{"compound": "SiOCH, modeled as methylated amorphous SiO2 with 2.8 Si-CH3 and 1.4 OH per nm²", "system": "reaction [C4H9O3P]H* + Ru(EtCp)(dmpd) → [C4H9O3P]Ru(EtCp)* + Hdmpd (Ru(EtCp)(dmpd) = (2,4-dimethylpentadienyl)(ethylcyclopentadienyl)ruthenium) at a full inhibitor layer of butylphosphonic acid (bound by BuPO3H2 + OH* → PC4H10O3* + H2O; 0.7 per nm²), 1.45 nm² cell, gas at 10 Pa", "method": "transition-state theory on ωB97M-V//r2SCAN+rVV10", "remark": "not checked against measurements; one patch of a glass that a learned potential made; the slab may have a lower form; with estimated vibrations", "Arrhenius activation energy for desorption of the gaseous product at 250 °C [eV]": 0.83, "log10 k in s⁻¹ for the product desorption step at 250 °C": 11.7}
{"compound": "β-Si3N4(0001) surface with OH and NH densities of 6.0 and 6.0 nm⁻², respectively", "system": "reaction Mo(cht)(CO)3 → Mo(cht)(CO)2* + CO (Mo(cht)(CO)3 = tricarbonyl(cycloheptatriene)molybdenum), 1.50 nm² cell, gas at 10 Pa", "method": "transition-state theory on HSE06-D3(BJ)//r2SCAN+rVV10", "remark": "not checked against measurements; the slab has a lower form", "Arrhenius activation energy for desorption of the gaseous product at 250 °C [eV]": 0.11, "log10 k in s⁻¹ for the product desorption step at 250 °C": 12.5}